Simulation summary

- near-interface oxygen vacancy in the a-HfO2/a-InGa3Zn2O8 stack with 2 La substituted for 2 Hf next to the vacancy, 0.2 Å into the a-HfO2 from interface 1: r²SCAN (remark: one site in one model; shallow levels aren't counted; includes a wider rearrangement of the stack) charge state stable throughout the band gap of amorphous InGa3Zn2O8 0.00 e
- tin substituting for gallium near the interface of amorphous Al2O3 on amorphous InGa3Zn2O8, 6.3 Å into the a-InGa3Zn2O8 from interface 1: HISS (remark: one site in one model; shallow levels aren't counted) charge state stable throughout the band gap of amorphous InGa3Zn2O8 1 e